At the TM level, CsLiSeO4 in F-43m (remark: doubtful) shows a directionally averaged hole effective mass (harmonic mean) of 2.885 m₀.